When CdZnSb4 (P2_1/c, #14) is calculated with AMSET without the carriers' screening of phonons (r²SCAN's bands fitted to HSE06's, with spin-orbit coupling), the mobility of electrons at 600 K by AMSET is 327 cm²/(V s), the Seebeck coefficient with 10¹⁹ electrons per cm³ at 600 K by AMSET is -268 μV/K, the mobility of electrons at 600 K by AMSET along the second-best axis is 274 cm²/(V s), the rate at which polar phonons scatter electrons in the pure crystal at 600 K is 18.3 per ps and the share of polar phonons in the pure crystal's scattering of electrons at 600 K is 90 %.
We ran AMSET without the carriers' screening of phonons (r²SCAN's bands fitted to HSE06's, with spin-orbit coupling) on HgZnSnTe4 (I-4, #82) (temperature: 600, bands: hse06, carriers: electrons, doping: 19) and found that its mobility of electrons at 600 K by AMSET is 39 cm²/(V s), its mobility of electrons at 600 K by AMSET along the second-best axis is 48 cm²/(V s), its share of polar phonons in the pure crystal's scattering of electrons at 600 K is 96 %, its rate at which polar phonons scatter electrons in the pure crystal at 600 K is 98.2 per ps, its mobility with 10¹⁹ electrons per cm³ at 600 K by AMSET is 33 cm²/(V s) and its conductivity with 10¹⁹ electrons per cm³ at 600 K by AMSET is 53 S/cm.
When rock-salt MgTe (temperature: 600, bands: hse06, carriers: electrons, doping: 19) is calculated with AMSET without the carriers' screening of phonons (r²SCAN's bands fitted to HSE06's, with spin-orbit coupling), the mobility of electrons at 600 K by AMSET is 45 cm²/(V s), the mobility of electrons at 600 K by AMSET along the second-best axis is 45 cm²/(V s), the share of polar phonons in the pure crystal's scattering of electrons at 600 K is 98 %, the rate at which polar phonons scatter electrons in the pure crystal at 600 K is 165.7 per ps, the mobility with 10¹⁹ electrons per cm³ at 600 K by AMSET is 42 cm²/(V s) and the conductivity with 10¹⁹ electrons per cm³ at 600 K by AMSET is 67 S/cm.
We ran AMSET without the carriers' screening of phonons (r²SCAN's bands fitted to HSE06's, with spin-orbit coupling) on K2Hg3NiO6 (R-3, #148) (temperature: 600, bands: hse06, carriers: electrons, doping: 19) and found that its mobility of electrons at 600 K by AMSET is 0.0 cm²/(V s), its mobility of electrons at 600 K by AMSET along the second-best axis is 0.0 cm²/(V s), its share of polar phonons in the pure crystal's scattering of electrons at 600 K is 84 %, its rate at which polar phonons scatter electrons in the pure crystal at 600 K is 533.2 per ps, its mobility with 10¹⁹ electrons per cm³ at 600 K by AMSET is 0.0 cm²/(V s) and its conductivity with 10¹⁹ electrons per cm³ at 600 K by AMSET is 1 S/cm.
We ran AMSET without the carriers' screening of phonons (r²SCAN's bands fitted to HSE06's, with spin-orbit coupling) on Na2AuBi (Cmcm) (temperature: 600, bands: hse06, carriers: electrons, doping: 19) and found that its mobility of electrons at 600 K by AMSET is 131 cm²/(V s), its mobility of electrons at 600 K by AMSET along the second-best axis is 61 cm²/(V s), its share of polar phonons in the pure crystal's scattering of electrons at 600 K is 91 %, its rate at which polar phonons scatter electrons in the pure crystal at 600 K is 58.0 per ps, its mobility with 10¹⁹ electrons per cm³ at 600 K by AMSET is 116 cm²/(V s) and its conductivity with 10¹⁹ electrons per cm³ at 600 K by AMSET is 188 S/cm.
We ran AMSET without the carriers' screening of phonons (r²SCAN's bands fitted to HSE06's, with spin-orbit coupling) on Ba2YAg5S6 (C2/m, #12) and found that its mobility of electrons at 600 K by AMSET is 9 cm²/(V s), its peak power factor with electrons at 600 K by AMSET is 4.0 μW/(cm K²), its Seebeck coefficient with 10¹⁹ electrons per cm³ at 600 K by AMSET is -335 μV/K, its peak figure of merit with electrons at 600 K for an assumed lattice is 0.18, its mobility of electrons at 600 K by AMSET along the second-best axis is 8 cm²/(V s) and its rate at which polar phonons scatter electrons in the pure crystal at 600 K is 301.6 per ps.
We ran AMSET without the carriers' screening of phonons (r²SCAN's bands fitted to HSE06's, with spin-orbit coupling) on BaCu2GeSe4 (P3_121, #152) and found that its mobility of electrons at 600 K by AMSET is 31 cm²/(V s), its peak power factor with electrons at 600 K by AMSET is 10.7 μW/(cm K²), its Seebeck coefficient with 10¹⁹ electrons per cm³ at 600 K by AMSET is -359 μV/K, its peak figure of merit with electrons at 600 K for an assumed lattice is 0.50, its mobility of electrons at 600 K by AMSET along the second-best axis is 33 cm²/(V s) and its rate at which polar phonons scatter electrons in the pure crystal at 600 K is 93.6 per ps.
When SrNiO3 (C2/m, #12) (temperature: 600, bands: hse06, carriers: electrons, doping: 19) is calculated with AMSET without the carriers' screening of phonons (r²SCAN's bands fitted to HSE06's, with spin-orbit coupling), the mobility of electrons at 600 K by AMSET is 2 cm²/(V s), the mobility of electrons at 600 K by AMSET along the second-best axis is 2 cm²/(V s), the share of polar phonons in the pure crystal's scattering of electrons at 600 K is 99 %, the rate at which polar phonons scatter electrons in the pure crystal at 600 K is 334.9 per ps, the mobility with 10¹⁹ electrons per cm³ at 600 K by AMSET is 2 cm²/(V s) and the conductivity with 10¹⁹ electrons per cm³ at 600 K by AMSET is 3 S/cm.
We ran AMSET without the carriers' screening of phonons (r²SCAN's bands fitted to HSE06's, with spin-orbit coupling) on BaCd2Sb2 (Pnma) (temperature: 600, bands: hse06, carriers: electrons, doping: 19) and found that its mobility of electrons at 600 K by AMSET is 82 cm²/(V s), its mobility of electrons at 600 K by AMSET along the second-best axis is 95 cm²/(V s), its share of polar phonons in the pure crystal's scattering of electrons at 600 K is 96 %, its rate at which polar phonons scatter electrons in the pure crystal at 600 K is 76.3 per ps, its mobility with 10¹⁹ electrons per cm³ at 600 K by AMSET is 72 cm²/(V s) and its conductivity with 10¹⁹ electrons per cm³ at 600 K by AMSET is 115 S/cm.
When PdBr2 (Pnnm) (temperature: 600, bands: hse06, carriers: electrons, doping: 19) is calculated with AMSET without the carriers' screening of phonons (r²SCAN's bands fitted to HSE06's, with spin-orbit coupling), the mobility of electrons at 600 K by AMSET is 21 cm²/(V s), the mobility of electrons at 600 K by AMSET along the second-best axis is 16 cm²/(V s), the share of polar phonons in the pure crystal's scattering of electrons at 600 K is 89 %, the rate at which polar phonons scatter electrons in the pure crystal at 600 K is 99.2 per ps, the mobility with 10¹⁹ electrons per cm³ at 600 K by AMSET is 14 cm²/(V s) and the conductivity with 10¹⁹ electrons per cm³ at 600 K by AMSET is 23 S/cm.
We ran AMSET without the carriers' screening of phonons (r²SCAN's bands fitted to HSE06's, with spin-orbit coupling) on RaCu2SnTe4 (P3_121, #152) (temperature: 600, bands: hse06, carriers: electrons, doping: 19) and found that its mobility of electrons at 600 K by AMSET is 20 cm²/(V s), its mobility of electrons at 600 K by AMSET along the second-best axis is 23 cm²/(V s), its share of polar phonons in the pure crystal's scattering of electrons at 600 K is 96 %, its rate at which polar phonons scatter electrons in the pure crystal at 600 K is 83.4 per ps, its mobility with 10¹⁹ electrons per cm³ at 600 K by AMSET is 17 cm²/(V s) and its conductivity with 10¹⁹ electrons per cm³ at 600 K by AMSET is 28 S/cm.
When Tl2InGaTe4 (P4_2/mcm, #132) is calculated with AMSET without the carriers' screening of phonons (r²SCAN's bands fitted to HSE06's, with spin-orbit coupling), the mobility of electrons at 600 K by AMSET is 20 cm²/(V s), the peak power factor with electrons at 600 K by AMSET is 17.0 μW/(cm K²), the Seebeck coefficient with 10¹⁹ electrons per cm³ at 600 K by AMSET is -398 μV/K, the peak figure of merit with electrons at 600 K for an assumed lattice is 0.61, the mobility of electrons at 600 K by AMSET along the second-best axis is 18 cm²/(V s) and the rate at which polar phonons scatter electrons in the pure crystal at 600 K is 192.2 per ps.
We ran AMSET without the carriers' screening of phonons (r²SCAN's bands fitted to HSE06's, with spin-orbit coupling) on InAsSe (Pnma, #62) and found that its mobility of electrons at 600 K by AMSET is 148 cm²/(V s), its Seebeck coefficient with 10¹⁹ electrons per cm³ at 600 K by AMSET is -261 μV/K, its mobility of electrons at 600 K by AMSET along the second-best axis is 162 cm²/(V s), its rate at which polar phonons scatter electrons in the pure crystal at 600 K is 53.9 per ps, its share of polar phonons in the pure crystal's scattering of electrons at 600 K is 92 % and its ratio of the best axis's peak power factor with electrons at 600 K by AMSET to the worst axis's at that doping is 4.7.
We ran AMSET without the carriers' screening of phonons (r²SCAN's bands fitted to HSE06's, with spin-orbit coupling) on HgAsP (P4_12_12, #92) (temperature: 600, bands: hse06, carriers: electrons, doping: 19) and found that its mobility of electrons at 600 K by AMSET is 204 cm²/(V s), its mobility of electrons at 600 K by AMSET along the second-best axis is 213 cm²/(V s), its share of polar phonons in the pure crystal's scattering of electrons at 600 K is 92 %, its rate at which polar phonons scatter electrons in the pure crystal at 600 K is 41.7 per ps, its mobility with 10¹⁹ electrons per cm³ at 600 K by AMSET is 164 cm²/(V s) and its conductivity with 10¹⁹ electrons per cm³ at 600 K by AMSET is 263 S/cm.
We ran AMSET without the carriers' screening of phonons (r²SCAN's bands fitted to HSE06's, with spin-orbit coupling) on PbSnS2 (P2_1/m, #11) (temperature: 600, bands: hse06, carriers: electrons, doping: 19) and found that its mobility of electrons at 600 K by AMSET is 35 cm²/(V s), its mobility of electrons at 600 K by AMSET along the second-best axis is 34 cm²/(V s), its share of polar phonons in the pure crystal's scattering of electrons at 600 K is 95 %, its rate at which polar phonons scatter electrons in the pure crystal at 600 K is 118.0 per ps, its mobility with 10¹⁹ electrons per cm³ at 600 K by AMSET is 32 cm²/(V s) and its conductivity with 10¹⁹ electrons per cm³ at 600 K by AMSET is 52 S/cm.
When ZrI2 (P6_3/mmc, #194) (temperature: 600, bands: hse06, carriers: electrons, doping: 19) is calculated with AMSET without the carriers' screening of phonons (r²SCAN's bands fitted to HSE06's, with spin-orbit coupling), the mobility of electrons at 600 K by AMSET is 512 cm²/(V s), the mobility of electrons at 600 K by AMSET along the second-best axis is 487 cm²/(V s), the share of polar phonons in the pure crystal's scattering of electrons at 600 K is 19 %, the rate at which polar phonons scatter electrons in the pure crystal at 600 K is 1.1 per ps, the mobility with 10¹⁹ electrons per cm³ at 600 K by AMSET is 115 cm²/(V s) and the conductivity with 10¹⁹ electrons per cm³ at 600 K by AMSET is 185 S/cm.
When AuGaTe2 (Ibam, #72) (temperature: 600, bands: hse06, carriers: electrons, doping: 19) is calculated with AMSET without the carriers' screening of phonons (r²SCAN's bands fitted to HSE06's, with spin-orbit coupling), the mobility of electrons at 600 K by AMSET is 280 cm²/(V s), the mobility of electrons at 600 K by AMSET along the second-best axis is 320 cm²/(V s), the share of polar phonons in the pure crystal's scattering of electrons at 600 K is 97 %, the rate at which polar phonons scatter electrons in the pure crystal at 600 K is 28.8 per ps, the mobility with 10¹⁹ electrons per cm³ at 600 K by AMSET is 183 cm²/(V s) and the conductivity with 10¹⁹ electrons per cm³ at 600 K by AMSET is 293 S/cm.